First-principles data

crystal  space group  system  functional  remark  result
NO2  P-1  at 4.5 GPa  RS-DDH  -  calculated bandgap energy 5.7 eV
beta-Fe2PO5  I41/amd  -  rSCAN  not the ground state  calculated bandgap energy 0.0 eV
Ca2CoPO6  Fm-3m  -  PBEsol  -  V/N 10 A^3/atom
PbSbNO2  P4/mmm  -  PBEsol  -  density of states N(E) averaged over approximately E_F ± 0.2 eV 0.119 states/eV per atom